* monoclinic zirconia, oxygen divacancy (V_O–V_O): HSE06 transition level (4+/3+) above Ev 3.32 eV, transition level (4+/3+) below Ec 1.88 eV, triple donor level (3+/2+) above Ev 3.53 eV, triple donor level (3+/2+) below Ec 1.67 eV, double donor level (2+/+) above Ev 3.75 eV, double donor level (2+/+) below Ec 1.46 eV
* ordered ZnTe0.5Se0.5 [P-4m2, no. 115], Ni atom occupying a Zn lattice site (Ni_Zn): r2SCAN+rVV10 with HSE06 band edges N_unpaired (q = 0) 2, N_unpaired (q = -1) 1
* IrNb9S20 [P-1, no. 2]: r2SCAN+rVV10 distance between the nearest niobium and sulfur atoms 2.34 Å, distance between the nearest iridium and sulfur atoms 2.40 Å
* TiAsTe4 [C2/m, no. 12]: r2SCAN+rVV10 bulk interlayer spacing 6.22 Å, shortest interlayer contact 3.63 Å
* TmNi4Au (100) [F-43m, no. 216], outermost layer a half layer of Au, subsurface 2 Ni: r2SCAN surface relaxation Δz of the outer Au atoms (relative to the slab center, outward positive) -0.22 Å
* tin(II) oxalate (10-1) [C2/c, no. 15], outermost layer O, subsurface O and C: r2SCAN+rVV10 surface relaxation Δz of the outer O atoms (relative to the slab center, outward positive) -0.04 Å
* rutile germanium dioxide [P42/mnm, no. 136], diffusion of interstitial Mo, +5 charge state, unpaired electrons: 1: HSE06 (remark: r2SCAN's barrier changed by +0.49 eV from the smaller supercell to the larger, so it may not be converged in the cell's size) migration energy barrier along the [0 1 0] direction 2.52 eV
* monoclinic hafnium oxide [P21/c, no. 14], complex formed by a Zr atom occupying a Hf lattice site and a W atom occupying a Hf lattice site (Zr_Hf–W_Hf): r2SCAN (remark: some electrons of W_Hf–Zr_Hf(-3) may be the host's own; some electrons of W_Hf(-3) may be the host's own) E_bind ((W_Hf–Zr_Hf)[3-] formed from W_Hf[3-] + Zr_Hf[0], > 0 is attractive) 0.44 eV
* Ag2Ga2SeS3 [C2], V on Ga's site, in the growth that favours it most: r2SCAN with HSE06 band edges formation energy (EF = Eg/2) 0.62 eV
* marcasite iron ditelluride [Pnnm, no. 58], paired Fe-on-Te and Te-on-Fe antisites, charge: 0: r2SCAN antisite pair formation energy (nearby sites) 5.85 eV
* CdTe, Al migration by the vacancy mechanism, zinc-blende, on Cd's site, paired with a vacancy of Cd, charge -1: r2SCAN (remark: this method missed its lab check) migration energy Em for 3D transport 1.70 eV
* MgCr3O9 (11-2) [Cc, no. 9], outermost layer O, subsurface O, a half layer of O and CrO, from the bulk band edges: r2SCAN+U CBM depth below vacuum 6.45 eV